Compound	Symmetry	Functional	Remark	Formation energy [eV per atom]
As2LaRu	#166	DFT-PBEsol	-	-0.8
C5MoSi3W	#160	LAK	doubtful: it includes the strain energy of another functional's geometry	0.2
Ba2Hg	#139	hybrid DFT (HSE06)	-	-0.4
CaMgCd2O4	Cmmm	DFT (LDA)	doubtful: it includes the strain energy of another functional's geometry	-2.2